Computed values

compound & symmetry & system & theory & remark & result \\
\hline
sinoite (Si2N2O) & - & Sc-for-Si substitution (ScSi), overall spin moment 2 μB when the defect charge is +1, 1 μB when it is 0 & HISS & such barriers missed their lab check, and real ones can be far lower & classical capture barrier from the configuration-coordinate curves (hole capture at charge 0) 0.08 eV \\
diamond cubic Si & Fd-3m & Ge on Si's site next to interstitial Cu, net spin 0 μB at charge +1 and 1 μB at charge 0 & HSE06 hybrid DFT & depends on the cell's size; from an extrapolated curve; such barriers missed their lab check, and real ones can be far lower & classical capture barrier from the configuration-coordinate curves (electron capture at charge +1) 0.27 eV \\